First-principles data

| crystal | space group | case | method | remark | magnetic moment [μB/atom] |
|---|---|---|---|---|---|
| FeCo₃S₈ | R3̄ | - | DFT (PBEsol) | - | 0.21 |
| Mn₂AlO₄ | Imma | - | PBEsol+U | - | 0.00 |
| TaFe₆Si₆ | Cmmm | - | DFT (PBE) | doubtful | 0.00 |
| La2RuAlO6 | R-3 | -1.5% uniaxial strain along [0001] | DFT (PBE) | - | 0.10 |
| layered Li2MnO3 | C2/m | -1.5% uniaxial strain along [100] | DFT (PBEsol) | not the ground state | 0.50 |
| FeCoPdIr | Pmmm | - | DFT (PBEsol) | - | 1.21 |
| Ru₇Co | Im3̄m | - | DFT (PBEsol) | - | 0.40 |
| PtCoPd | Imm2 | - | DFT (PBEsol) | - | 0.88 |
| MnFePd₃Ni₃ | Pmmm | +2.4% [010] uniaxial strain, lateral dimensions fixed | DFT (LDA) | - | 1.20 |
| FeRh₂Pd | P4mm | constrained to the FeCo₂Pd lattice | WC | - | 0.59 |
| LuPrSn6 | P4/mmm | - | PW91 | - | 0.30 |
| calcite-type FeBO₃ | R3̄c | - | HSEsol | not the ground state | 1.00 |